Simulation summary

## ZnCaK₂F₆ in Fm-3m
BEEF-vdW results
remark: doubtful
hole mass (harmonic mean over directions): 2.043 m_e